Computed values

Crystal & Space group & System & measured & Functional & Result \\
\hline
AgCuHgSiTe4 & I-4, no. 82 & temperature: 600, bands: hse06, carriers: holes, doping: 19 & - & strained cells' stresses (r2SCAN) & longitudinal modulus used as AMSET input 73 GPa \\
sodium sulfide (Na2S3) & Cmc2_1, no. 36 & - & Na2S3 (phase not stated): formation enthalpy -103.4 kcal/mol, or -0.8968 eV/atom (298 K) & r2SCAN+rVV10 & E_form -0.81 eV per atom \\
Sc3ZrC3O & R-3m & - & - & r2SCAN & atomic volume 13.4 A^3/atom \\
copper tantalum niobium telluride (Cu6TaNbTe8) & F-43m, no. 216 & - & - & r2SCAN & atomic volume 26.5 A^3/atom \\
nickel beryllium silicide (Ni4Be2Si) & I4/mmm, no. 139 & - & - & r2SCAN & bulk modulus K 206 GPa \\
tetragonal FOY & P4/nmm, no. 129 & - & FOY (rhombohedral, R-3m): density 5.23 g/cm³ (powder, X-ray density, X-ray diffraction) & r2SCAN & D_calc 5.14 g/cm3; energy relative to competing phases 17 meV/atom; cohesive energy 6.81 eV per atom \\
lithium iron silicide (LiFeSi2) & Fm-3m, no. 225 & double counting: fixed, bands: r2scan, kelvin: 600, wavelength: 5000 & - & r2SCAN+DMFT at 600 K with a fixed double counting, paramagnetic, from the conductivity under 0.5 eV & plasma energy from the DMFT conductivity integrated up to 0.5 eV 5.08 eV \\
(01-18) LiMgScSe2Te surface & R3m, no. 160 & - & - & r2SCAN & surface formation energy 0.44 J m⁻² \\
(11-20) Cu11GeSe16Zn4 surface & R3m, no. 160 & - & - & r2SCAN & surface formation energy 0.43 J m⁻² \\
Mg5Al6O14 & P-1 & - & - & a fit to the RPA's screening (on r2SCAN's bands) & inverse screening length μ 1.46 Å⁻¹ \\
CrNO2Ti & Cc, no. 9 & - & - & r2SCAN & mean linear thermal expansion coefficient at room temperature within the full quasi-harmonic approximation (r2SCAN) 5.4 10⁻⁶/K; absolute ratio of negative- to positive-Grüneisen mode contributions to thermal expansion at room temperature, calculated with r²SCAN 0.00 %; phonon thermal conductivity divided by linear expansion coefficient at room temperature from r2SCAN 3.67 MW/m \\
AlBO5Ti & P2_1/c, no. 14 & non-spin-polarized & - & r2SCAN+U & D_calc 3.78 g/cm3 \\